formula & system & expt. & theory & remark & highest-frequency Γ mode without LO–TO splitting [cm^-1] \\
\hline
R-niobium pentoxide & -2% axial strain in the [010] direction & unstrained Nb2O5 (N, C2/m): highest zone-centre phonon = 995 cm⁻¹ (298 K) & PBEsol & without LO-TO splitting & 819 \\